Computed values

## Hf<sub>2</sub>Pd in #139, r2SCAN lattice parameters and atomic positions
DFT-r2SCAN results
ballistic conductance per unit area across the (001) plane: 0.585 ×10¹⁵ S/m²
ballistic conductance per unit area across the (100) plane: 0.628 ×10¹⁵ S/m²
ballistic conductance per unit area across the (110) plane: 0.610 ×10¹⁵ S/m²
ballistic conductance per unit area across the (101) plane: 0.625 ×10¹⁵ S/m²
ballistic conductance per unit area across the (111) plane: 0.614 ×10¹⁵ S/m²

## an O vacancy near the interface of amorphous La2O3 on amorphous SiO2, 0.5 Å into the amorphous La2O3 from interface 1, total charge +1, reaction: H in the O vacancy → the vacancy + H on a nearby anion
r2SCAN + harmonic transition-state theory results
remark: one path at one site in one model; only H's modes are counted; no tunnelling; not checked against measurements
k<sub>H</sub>/k<sub>D</sub> for the forward reaction at 125 °C: 2.3
k<sub>H</sub>/k<sub>D</sub> for the forward reaction at 400 °C: 1.8
ratio of reverse rate constants for H and D, k<sub>r</sub>(H)/k<sub>r</sub>(D), at 125 °C: 4.0
ratio of reverse rate constants for H and D, k<sub>r</sub>(H)/k<sub>r</sub>(D), at 400 °C: 2.5

## single Rh atom adsorbed on Si(111) with a monolayer of H (one atop each top-layer Si atom), reacted surface configurations included
r2SCAN+rVV10 results
remark: this method missed its lab check; it reacts with the surface, and a lower structure may well be missing
binding energy relative to the free atom (positive = bound): 4.58 eV

## a regular O atom near the interface of amorphous HfO2 on amorphous InGaZn4O7, 0.1 Å into the amorphous InGaZn4O7 from interface 2, total charge +1, reaction: O-H → H on another O, sought towards the channel's middle
DFT-r2SCAN results
remark: one path at one site in one model; only H's modes are counted, with one too many at the saddle; not checked against measurements
zero-point energy contribution to the forward reaction barrier for hydrogen (¹H): -0.087 eV
zero-point energy contribution to the forward reaction barrier for deuterium: -0.062 eV
ZPE correction to the reverse activation energy (H): -0.114 eV
ZPVE correction to the reverse reaction barrier with D: -0.081 eV
ZPE correction to the reaction energy (H): 0.027 eV
zero-point vibrational energy (ZPVE) correction to the energy of reaction, deuterium case: 0.019 eV

## one Pb atom on free-standing monolayer 1H-WS2 with one W vacancy, where it lands
r2SCAN+rVV10 results
remark: this method missed its lab check
atom-to-midplane distance of the sheet: 3.04 angstrom

## an O vacancy in amorphous In-Ga-Zn oxide (In:Ga:Zn = 10:1:1), mean over sites
DD-PBE0 results
remark: a learned potential made the glass; not checked against measurements
lowest single-hop barrier, charge +2, vacancy moving: 0.51 eV

## wurtzite ZnO with Mg on 58.3% of the cation sites, stress-free, one quasi-random Mg28Zn20O48 cell
r2SCAN+rVV10 results
average AIM (Bader) charge of Mg: 1.73 e
average AIM (Bader) charge of Zn: 1.27 e
average AIM (Bader) charge of O: -1.54 e

## gas-phase dissociation AgCl(PH3)⁻ → Ag(PH3)⁻ (as loosely held pieces) + Cl
ωB97M-V//ωB97X-D3(BJ) results
remark: not checked against measurements
0 K dissociation energy: 3.63 eV